SrCaOsH6(110) surface [F-43m, #216], 5.2-Å-thick slab by r2SCAN meta-GGA => EA 1.5 eV
Ga2TeSe [R3m], P substituting for Se, under -0.5% of biaxial strain in the (0001) plane (on the ordered crystal's own axes), 1 in 7 by PBE+D3(BJ) => a 3.919 Å, cell length c 23.83 Å, average of the 3 shortest interatomic distances from the doping site 2.372 Å, relative change in mean atomic volume -2.247 %
body-centered cubic Au(110) surface, 11.5-Å-thick slab by r2SCAN meta-GGA (remark: doubtful: it includes the strain energy of another functional's geometry) => E_surf 0.9 J m-2 [experimental value: Au (Fm-3m): mean surface energy = 1.35 J/m² (solid-vapor interface)]
Nb2O5 [Pbam], H substituting for O (site 3 of 3), 1 in 20 by DFT (PBEsol) => ΔE_sub 4.5 eV